{"compound": "β-Ga2O3", "space_group": "C2/m", "system": "C on O's site next to Sn on Ga's site, charge 0, spin 1/2, on the Ga site with 6 O at a mean 2.00 Å and the O site with 3 Ga at a mean 1.87 Å, about Cs symmetry, nucleus: Ga with 3 O at 1.86 to 1.89 Å and 1 C at 1.87 Å, 1.87 Å from the atom with the most spin, mean of 2 alike", "method": "PBEsol on HSE06 geometries", "remark": "this charge is never the stable one", "quadrupole coupling eQVzz/h of ⁶⁹Ga [MHz]": -36.9, "net spin on the atom (in its Voronoi cell) [electrons]": 0.013}
{"compound": "wurtzite gallium mononitride", "space_group": "P6_3mc, hexagonal", "system": "vacancy-Sc pair (V_Ga–Sc_Ga), charge 0, spin 3/2, about Cs symmetry, nucleus: Ga with 4 N at 1.92 to 1.95 Å, 1.92 Å from the atom with the most spin, mean of 2 alike", "method": "PBEsol on HSE06 geometries", "quadrupole coupling eQVzz/h of ⁶⁹Ga [MHz]": 9.90, "net spin on the atom (in its Voronoi cell) [electrons]": -0.001}